Calculated properties

Formula  Symmetry  Case  experiment  Theory  Remark  Result
CuInO6Si2  R3  -  -  HSE06 hybrid DFT  -  V/N 9.7 Å³/atom
AlGaIr2Mn2Ti2  P-4m2  -  -  r2SCAN meta-GGA  doubtful  longitudinal sound velocity vl (polycrystalline) 4.595 km/s; vt (polycrystal) 2.196 km/s; θD from elastic constants 302.2 K
Pt3V2Zn  P4/mmm  -0.8% (110) biaxial strain  -  GGA-PBEsol  -  calculated bandgap 0.00 eV
Ta4Au  I4/m  -  -  EAM (force field)  doubtful: it relaxed to a cell whose proportions differ from the given one's by over 8%  B0 166 GPa
L12 In3U  -  -  -  SevenNet-0 (machine-learned potential)  -  B0 68 GPa
As2ErPd  P4/nmm  -  -  PBEsol+DMFT  not the ground state  maximum PM-phase persistent d-shell moment 0.039 Bohr magnetons; highest instantaneous on-site magnetic moment of the d electrons 0.760 Bohr magnetons; m*/m_band 1.022
Ge2N4Si  P21/m  -  -  r2SCAN meta-GGA  -  V/N 11.7 Å³/atom
rock-salt YSb  Fm-3m  -  -  DFT-LDA  -  DOS within ~0.2 eV of EF 0.148 states/eV per atom
AgBa2GaO4  P4/mmm  -  -  LMBJ  -  harmonic average of the effective mass of holes over crystal directions 0.845 mₑ
sillenite-type Bi12O20Ti  -  -  -  r2SCAN meta-GGA  -  heat of formation -1.52 eV/atom
C6H2F4O2  P21/c  +3% (010) biaxial strain  -  DFT-LDA  -  calculated Eg^dir 3.230 eV
MnSe2 (manganese diselenide)  P-3m1  spin spiral with a rotation angle of 120°  -  HSE06 hybrid DFT  -  calculated bandgap 0.00 eV
Ta2FeCu  P4/mmm  -  -  r²SCAN-L  -  magnetic moment 0.26 Bohr magnetons per atom
NaGaTe2  R-3m  on the lattice of NaScTe2  -  r2SCAN meta-GGA  -  mean distance to the closest neighbouring atom 2.991 angstrom; mean Ga-site bond distance (CN = 6) 2.898 angstrom
Cu4Fe2S3Se  Cm  -  -  r²SCAN+rVV10  -  V/N 13.5 Å³/atom
Co3Si  Pm-3m  AFM, alternating (111) planes  Co3Si (phase not stated): band gap = 0 eV (metallic, no gap)  HSE12s  -  calculated bandgap 0.00 eV